Relaxed structures from a DFT study of Zr on Si's site at the perfect screw dislocation in Si (Fd-3m)

They can include metastable forms and reference structures, such as a clean host or a free molecule. Learned potentials proposed many of the starting structures, and made any amorphous part.

The defect in the dipole's cell (Si575Zr), relaxed in r2SCAN:
576
Lattice="20.3435 -18.8596 1.9249 19.8426 18.8596 -1.9245 0 0 15.3992" pbc="T T T"
Si 28.897 9.827 -0.975
Si 26.66 9.093 -0.76
Si 13.282 8.968 -0.681
Si 24.425 6.004 -0.596
Si 13.278 6.612 -0.619
Si 15.502 9.775 -0.55
Si 22.196 9.843 -0.551
Si 24.413 13.009 -0.586
Si 17.764 5.877 -0.461
Si 19.982 6.684 -0.46
Si 19.973 9.041 -0.5
Si 15.499 12.133 -0.516
Si 22.19 12.203 -0.494
Si 17.719 12.935 -0.448
Si 17.792 3.523 -0.318
Si 17.696 15.29 -0.316
Si 19.909 16.104 -0.298
Si 15.741 0.365 -0.016
Si 22.384 0.421 0.014
Si 39.052 0.385 0.007
Si 19.845 18.456 -0.049
Si 13.576 -0.451 0.057
Si 5.596 0.44 0.081
Si 28.825 0.579 0.074
Si 26.608 -0.108 0.234
Si 20.184 -2.741 0.285
Si 24.67 -3.465 0.445
Si 13.509 -2.809 0.366
Si 5.485 2.785 0.361
Si 34.522 3.469 0.368
Si 32.304 2.643 0.474
Si 11.323 -3.698 0.644
Si 7.717 3.508 0.614
Si 11.312 -6.016 0.714
Si 26.848 -2.543 0.655
Si 7.71 5.883 0.713
Si 30.043 6.7 0.812
Si 29.14 -9.024 0.939
Si 29.134 -6.655 0.874
Si 30.035 9.051 0.902
Si 9.059 -6.677 1.033
Si 9.924 9.016 0.986
Si 27.797 6.058 1.12
Si 9.925 6.652 1.06
Si 31.347 -5.879 1.201
Si 27.779 3.752 1.154
Si 12.158 9.766 1.199
Si 25.548 9.85 1.22
Si 31.33 -3.496 1.296
Si 25.579 2.932 1.267
Si 25.546 12.215 1.289
Si 6.765 -2.664 1.375
Si 12.204 2.678 1.357
Si 14.409 5.845 1.351
Si 16.631 6.647 1.439
Si 23.324 6.704 1.376
Si 16.624 9.003 1.39
Si 23.321 9.064 1.359
Si 18.845 9.807 1.425
Si 14.374 12.917 1.396
Si 4.545 -3.487 1.493
Si 33.567 -2.794 1.535
Si 14.425 3.487 1.498
Si 21.104 5.903 1.472
Si 18.837 12.162 1.47
Si 21.055 12.968 1.455
Si 10.289 -0.549 1.607
Si 18.915 2.735 1.64
Si 21.126 3.547 1.605
Si 21.027 15.322 1.598
Si 33.429 -0.452 1.809
Si 2.193 0.415 1.903
Si 12.408 0.355 1.89
Si 18.998 0.386 1.922
Si 35.667 0.358 1.907
Si 16.79 -0.429 1.966
Si 23.552 -0.364 1.983
Si 6.678 -0.339 2.027
Si 19.153 -16.122 2.174
Si 21.365 -15.306 2.2
Si 21.305 -3.531 2.247
Si 16.839 -2.781 2.199
Si 21.346 -12.951 2.334
Si 14.626 -3.584 2.297
Si 23.522 -2.712 2.317
Si 35.643 2.701 2.251
Si 4.358 3.573 2.287
Si 14.657 -13.027 2.448
Si 16.881 -12.219 2.367
Si 23.564 -12.148 2.415
Si 16.877 -9.86 2.422
Si 19.1 -9.054 2.388
Si 19.097 -6.696 2.352
Si 14.639 -5.937 2.423
Si 21.318 -5.888 2.375
Si 23.565 -9.79 2.453
Si 25.789 -6.626 2.545
Si 10.157 -2.773 2.513
Si 28.798 0.47 2.52
Si 31.133 3.445 2.506
Si 12.425 -9.077 2.612
Si 25.783 -8.982 2.597
Si 12.424 -6.732 2.627
Si 28.02 -5.857 2.745
Si 28.021 -3.486 2.652
Zr 25.901 0.779 2.697
Si 8.813 2.868 2.661
Si 31.137 5.821 2.664
Si 8.712 0.561 2.935
Si 28.895 9.825 2.884
Si 7.936 -5.867 3.027
Si 28.867 2.782 2.978
Si 32.5 -6.741 3.117
Si 11.058 5.849 3.053
Si 26.68 6.706 3.116
Si 26.663 9.068 3.122
Si 7.947 -3.498 3.151
Si 11.061 3.483 3.19
Si 13.283 6.635 3.235
Si 13.275 8.997 3.171
Si 30.223 -2.761 3.257
Si 24.469 5.891 3.271
Si 19.969 9.033 3.347
Si 15.502 9.782 3.299
Si 22.191 9.837 3.296
Si 15.494 12.139 3.331
Si 24.409 12.998 3.253
Si 34.702 -3.586 3.448
Si 24.46 3.508 3.356
Si 17.755 5.869 3.386
Si 19.976 6.676 3.387
Si 22.187 12.195 3.352
Si 17.713 12.941 3.402
Si 36.916 -2.784 3.547
Si 3.394 -2.719 3.476
Si 15.563 2.698 3.479
Si 22.237 2.733 3.543
Si 17.779 3.513 3.526
Si 17.69 15.298 3.534
Si 19.902 16.108 3.556
Si 3.241 -0.378 3.817
Si 36.857 -0.431 3.774
Si 32.387 0.338 3.849
Si 15.611 0.356 3.839
Si 22.309 0.379 3.82
Si 39.068 0.383 3.828
Si 19.828 18.458 3.819
Si 13.385 -0.458 3.938
Si 20.108 -0.413 3.872
Si 5.407 0.436 3.898
Si 22.491 -16.095 4.099
Si 18.021 -15.349 4.131
Si 17.951 -3.574 4.141
Si 20.161 -2.762 4.129
Si 13.493 -2.803 4.215
Si 30.203 -0.532 4.185
Si 5.471 2.794 4.212
Si 34.495 3.477 4.232
Si 18.002 -12.992 4.271
Si 24.685 -12.933 4.342
Si 20.223 -12.183 4.268
Si 20.219 -9.826 4.315
Si 15.753 -6.732 4.336
Si 22.441 -6.664 4.325
Si 17.972 -5.929 4.268
Si 24.657 -3.499 4.303
Si 13.529 -12.259 4.419
Si 15.753 -9.091 4.363
Si 22.442 -9.023 4.365
Si 24.666 -5.862 4.436
Si 32.267 2.668 4.361
Si 26.909 -12.153 4.517
Si 13.533 -9.901 4.491
Si 26.91 -9.798 4.537
Si 11.26 -3.526 4.46
Si 27.522 -0.535 4.489
Si 7.657 3.683 4.501
Si 11.268 -5.901 4.552
Si 26.917 -2.81 4.553
Si 7.669 6.002 4.581
Si 29.146 -6.697 4.728
Si 30.014 6.625 4.661
Si 30.015 8.995 4.746
Si 29.141 -9.052 4.785
Si 9.929 9.02 4.844
Si 9.051 -6.67 4.893
Si 9.922 6.663 4.908
Si 31.397 -6.022 5.034
Si 27.803 5.83 4.985
Si 31.408 -3.702 5.103
Si 27.805 3.432 5.055
Si 12.16 9.771 5.077
Si 25.532 9.866 5.065
Si 25.531 12.222 5.141
Si 6.773 -2.696 5.195
Si 12.213 2.65 5.236
Si 14.407 5.833 5.198
Si 23.328 6.677 5.207
Si 16.624 9.001 5.237
Si 23.319 9.045 5.193
Si 4.551 -3.504 5.331
Si 25.57 2.713 5.318
Si 21.101 5.896 5.313
Si 16.63 6.642 5.288
Si 18.847 9.806 5.272
Si 18.84 12.163 5.315
Si 14.381 12.914 5.255
Si 21.061 12.972 5.301
Si 33.589 -2.81 5.381
Si 14.433 3.47 5.351
Si 21.119 3.54 5.445
Si 21.037 15.329 5.442
Si 8.692 0.531 5.457
Si 18.905 2.731 5.482
Si 6.572 -0.373 5.732
Si 33.611 -0.449 5.671
Si 18.975 0.38 5.744
Si 25.618 0.353 5.68
Si 35.791 0.356 5.749
Si 16.783 -0.437 5.769
Si 23.39 -0.402 5.805
Si 2.193 0.414 5.8
Si 12.304 0.325 5.884
Si 19.157 -16.127 6.017
Si 21.37 -15.318 6.045
Si 16.825 -2.788 6.04
Si 14.614 -3.598 6.142
Si 21.278 -3.545 6.091
Si 35.658 2.698 6.089
Si 4.355 3.571 6.143
Si 21.348 -12.963 6.182
Si 16.875 -12.219 6.219
Si 19.094 -9.058 6.24
Si 19.087 -6.702 6.204
Si 21.306 -5.899 6.223
Si 23.491 -2.739 6.156
Si 14.652 -13.025 6.311
Si 23.567 -12.163 6.265
Si 16.872 -9.862 6.275
Si 23.56 -9.809 6.304
Si 14.629 -5.954 6.263
Si 12.402 -9.101 6.434
Si 25.788 -9.036 6.444
Si 12.406 -6.741 6.428
Si 25.784 -6.68 6.397
Si 8.822 2.754 6.369
Si 31.109 3.465 6.408
Si 28.045 -3.628 6.529
Si 10.165 -2.883 6.506
Si 31.131 5.836 6.533
Si 28.026 -5.962 6.625
Si 30.384 -0.588 6.717
Si 28.889 9.804 6.723
Si 10.27 -0.578 6.786
Si 7.918 -5.864 6.884
Si 11.04 5.847 6.902
Si 26.657 6.695 6.912
Si 26.658 9.052 6.935
Si 32.505 -6.736 7.015
Si 7.917 -3.499 7.029
Si 30.272 -2.904 6.963
Si 28.899 2.725 7.031
Si 11.029 3.478 7.015
Si 13.283 8.963 7.02
Si 24.442 5.896 7.123
Si 13.279 6.608 7.082
Si 15.502 9.773 7.15
Si 22.198 9.834 7.136
Si 24.411 13.009 7.11
Si 24.438 3.532 7.245
Si 17.764 5.875 7.235
Si 19.985 6.679 7.234
Si 19.973 9.036 7.195
Si 15.501 12.131 7.183
Si 22.189 12.196 7.198
Si 34.708 -3.592 7.302
Si 3.413 -2.719 7.317
Si 15.58 2.705 7.338
Si 17.719 12.934 7.251
Si 36.917 -2.784 7.406
Si 22.222 2.75 7.393
Si 17.791 3.521 7.378
Si 17.698 15.29 7.382
Si 19.909 16.107 7.4
Si 32.406 0.31 7.596
Si 19.845 18.459 7.643
Si 3.369 -0.376 7.674
Si 20.058 -0.41 7.716
Si 26.664 -0.409 7.737
Si 36.863 -0.433 7.659
Si 15.738 0.363 7.682
Si 22.256 0.403 7.679
Si 39.054 0.387 7.693
Si 13.573 -0.453 7.756
Si 5.595 0.44 7.78
Si 22.485 -16.093 7.959
Si 18.029 -15.343 7.973
Si 17.939 -3.57 7.989
Si 20.149 -2.76 7.976
Si 28.777 0.517 7.991
Si 18.007 -12.989 8.117
Si 20.226 -12.184 8.114
Si 17.962 -5.926 8.118
Si 24.639 -3.519 8.135
Si 13.505 -2.813 8.066
Si 5.485 2.785 8.061
Si 34.517 3.469 8.073
Si 24.687 -12.934 8.203
Si 20.219 -9.828 8.163
Si 15.747 -9.087 8.214
Si 22.44 -9.026 8.212
Si 15.743 -6.729 8.187
Si 22.433 -6.671 8.171
Si 32.299 2.643 8.19
Si 13.519 -12.238 8.274
Si 13.52 -9.873 8.34
Si 24.657 -5.876 8.274
Si 11.32 -3.705 8.344
Si 26.865 -2.73 8.292
Si 7.717 3.506 8.316
Si 26.903 -12.137 8.419
Si 26.908 -9.789 8.421
Si 11.306 -6.025 8.413
Si 7.71 5.881 8.418
Si 30.014 6.667 8.52
Si 29.16 -6.714 8.606
Si 30.021 9.026 8.602
Si 29.15 -9.066 8.657
Si 9.054 -6.694 8.731
Si 9.926 9.01 8.71
Si 27.763 5.996 8.833
Si 9.925 6.647 8.773
Si 31.372 -5.924 8.902
Si 27.745 3.675 8.892
Si 12.163 9.754 8.907
Si 25.547 9.845 8.907
Si 31.371 -3.553 8.989
Si 23.32 9.058 9.043
Si 25.546 12.21 8.98
Si 6.763 -2.665 9.074
Si 12.205 2.677 9.059
Si 14.41 5.845 9.053
Si 16.633 6.646 9.137
Si 23.325 6.697 9.061
Si 16.624 9.003 9.089
Si 18.846 9.806 9.122
Si 14.382 12.909 9.102
Si 21.054 12.97 9.147
Si 4.543 -3.487 9.191
Si 33.594 -2.808 9.236
Si 25.565 2.776 9.18
Si 14.426 3.486 9.199
Si 21.103 5.902 9.168
Si 18.836 12.162 9.169
Si 10.291 -0.55 9.309
Si 18.911 2.734 9.339
Si 21.121 3.546 9.306
Si 21.026 15.324 9.294
Si 33.517 -0.46 9.511
Si 23.334 -0.387 9.648
Si 2.193 0.418 9.6
Si 12.412 0.354 9.593
Si 18.979 0.386 9.631
Si 25.499 0.426 9.575
Si 35.727 0.359 9.604
Si 16.777 -0.432 9.672
Si 6.676 -0.34 9.727
Si 19.152 -16.121 9.868
Si 21.364 -15.306 9.897
Si 21.278 -3.542 9.935
Si 16.833 -2.785 9.902
Si 35.658 2.705 9.947
Si 21.345 -12.951 10.033
Si 14.621 -3.59 9.998
Si 23.488 -2.728 9.992
Si 4.359 3.577 9.987
Si 16.879 -12.221 10.067
Si 23.564 -12.149 10.115
Si 16.873 -9.863 10.122
Si 19.095 -9.058 10.087
Si 19.087 -6.701 10.05
Si 14.632 -5.945 10.123
Si 21.306 -5.896 10.069
Si 14.656 -13.028 10.15
Si 23.564 -9.791 10.154
Si 25.79 -6.63 10.245
Si 10.158 -2.775 10.212
Si 31.156 3.488 10.226
Si 12.413 -9.092 10.312
Si 25.784 -8.985 10.299
Si 12.417 -6.743 10.326
Si 28.039 -3.494 10.341
Si 28.026 -5.864 10.444
Si 8.814 2.866 10.362
Si 31.155 5.853 10.371
Si 28.795 0.563 10.506
Si 8.711 0.559 10.635
Si 28.895 9.833 10.58
Si 7.936 -5.869 10.722
Si 28.908 2.874 10.735
Si 32.512 -6.757 10.828
Si 7.948 -3.5 10.848
Si 11.06 5.845 10.76
Si 26.658 6.731 10.81
Si 26.662 9.084 10.814
Si 30.263 -2.791 10.918
Si 11.063 3.479 10.894
Si 13.285 6.634 10.94
Si 13.278 8.997 10.881
Si 24.41 12.999 10.946
Si 24.438 5.939 10.986
Si 19.97 9.035 11.044
Si 15.505 9.78 11.003
Si 22.188 9.848 10.979
Si 15.497 12.137 11.038
Si 22.185 12.202 11.043
Si 24.445 3.584 11.09
Si 17.756 5.87 11.085
Si 19.975 6.678 11.084
Si 17.716 12.941 11.105
Si 34.713 -3.595 11.156
Si 3.393 -2.717 11.174
Si 15.565 2.698 11.181
Si 22.241 2.768 11.25
Si 17.779 3.513 11.227
Si 17.69 15.297 11.241
Si 36.925 -2.786 11.251
Si 19.903 16.106 11.258
Si 3.237 -0.377 11.516
Si 36.889 -0.432 11.48
Si 26.773 -0.314 11.479
Si 32.527 0.363 11.531
Si 39.09 0.385 11.531
Si 19.831 18.457 11.529
Si 13.39 -0.458 11.644
Si 20.11 -0.399 11.581
Si 5.404 0.437 11.597
Si 15.617 0.357 11.552
Si 22.299 0.423 11.56
Si 22.492 -16.092 11.797
Si 18.031 -15.343 11.829
Si 17.958 -3.566 11.842
Si 20.17 -2.751 11.831
Si 30.415 -0.561 11.763
Si 13.496 -2.802 11.917
Si 5.471 2.796 11.912
Si 34.527 3.493 11.932
Si 18.009 -12.986 11.97
Si 24.687 -12.929 12.043
Si 20.228 -12.177 11.968
Si 20.222 -9.819 12.014
Si 15.758 -6.723 12.036
Si 22.442 -6.653 12.02
Si 17.977 -5.921 11.969
Si 24.643 -3.477 11.98
Si 13.542 -12.238 12.12
Si 15.76 -9.08 12.063
Si 22.445 -9.013 12.064
Si 24.664 -5.841 12.124
Si 26.858 -2.641 12.116
Si 32.307 2.688 12.056
Si 26.91 -12.147 12.22
Si 13.541 -9.885 12.191
Si 26.91 -9.79 12.241
Si 11.263 -3.524 12.16
Si 7.657 3.685 12.2
Si 11.269 -5.898 12.25
Si 7.669 6.005 12.281
Si 29.134 -6.655 12.446
Si 30.026 6.667 12.358
Si 30.025 9.028 12.445
Si 29.133 -9.025 12.498
Si 9.926 9.032 12.544
Si 9.053 -6.664 12.59
Si 9.921 6.671 12.608
Si 31.398 -6.02 12.734
Si 27.804 5.918 12.684
Si 31.404 -3.703 12.806
Si 27.806 3.556 12.755
Si 12.155 9.784 12.781
Si 25.532 9.883 12.76
Si 25.532 12.234 12.837
Si 6.773 -2.696 12.892
Si 12.216 2.647 12.936
Si 14.41 5.832 12.901
Si 23.3 6.748 12.897
Si 16.627 9 12.94
Si 23.307 9.094 12.889
Si 4.551 -3.503 13.027
Si 25.578 2.81 13.007
Si 21.096 5.911 13.018
Si 16.633 6.642 12.99
Si 18.85 9.806 12.973
Si 18.843 12.163 13.017
Si 14.376 12.918 12.958
Si 21.064 12.969 13.001
Si 33.59 -2.81 13.081
Si 14.435 3.47 13.053
Si 21.039 15.327 13.143
Si 8.691 0.531 13.156
Si 18.907 2.737 13.184
Si 21.113 3.554 13.151
Si 6.57 -0.372 13.43
Si 33.669 -0.449 13.378
Si 25.695 0.49 13.446
Si 16.807 -0.429 13.481
Si 23.483 -0.353 13.495
Si 2.195 0.415 13.504
Si 19.006 0.389 13.468
Si 35.834 0.362 13.458
Si 12.304 0.324 13.586
Si 19.165 -16.123 13.716
Si 21.376 -15.311 13.745
Si 16.839 -2.78 13.745
Si 14.625 -3.588 13.844
Si 21.305 -3.518 13.791
Si 35.677 2.703 13.79
Si 4.356 3.575 13.843
Si 21.354 -12.954 13.882
Si 16.888 -12.206 13.919
Si 19.104 -9.044 13.94
Si 19.101 -6.687 13.904
Si 21.321 -5.876 13.922
Si 23.521 -2.697 13.854
Si 14.668 -13.009 14.008
Si 23.573 -12.149 13.966
Si 16.883 -9.849 13.974
Si 23.568 -9.791 14.004
Si 14.638 -5.942 13.964
Si 12.413 -9.081 14.134
Si 25.793 -9.004 14.143
Si 12.414 -6.725 14.128
Si 25.788 -6.637 14.089
Si 8.821 2.754 14.067
Si 31.145 3.506 14.092
Si 27.971 -3.416 14.199
Si 10.167 -2.88 14.205
Si 30.386 -0.579 14.234
Si 31.151 5.872 14.222
Si 27.994 -5.81 14.301
Si 10.268 -0.576 14.486
Si 7.92 -5.858 14.582
Si 30.246 -2.864 14.637
Si 11.041 5.846 14.596
Si 26.66 6.751 14.614
Si 32.495 -6.719 14.724
Si 7.918 -3.494 14.727
Si 28.927 2.814 14.678
Si 11.029 3.478 14.712
Si 24.39 3.676 14.847
Si 34.698 -3.587 15.009
Si 3.414 -2.721 15.017
Si 15.583 2.706 15.039
Si 36.91 -2.782 15.111
Si 22.235 2.766 15.09
Si 32.383 0.321 15.235
Si 3.371 -0.377 15.376
Si 20.15 -0.386 15.431
Si 36.859 -0.432 15.382
Si 22.486 -16.091 15.66
Si 18.043 -15.336 15.675
Si 17.965 -3.553 15.692
Si 18.016 -12.981 15.818
Si 20.234 -12.173 15.814
Si 17.978 -5.911 15.819
Si 24.689 -12.929 15.902
Si 20.228 -9.816 15.863
Si 15.76 -9.072 15.913
Si 22.45 -9.007 15.912
Si 15.757 -6.714 15.887
Si 22.45 -6.646 15.872
Si 13.538 -12.216 15.97
Si 13.532 -9.853 16.038
Si 24.673 -5.835 15.974
Si 26.904 -12.127 16.116
Si 26.907 -9.775 16.115
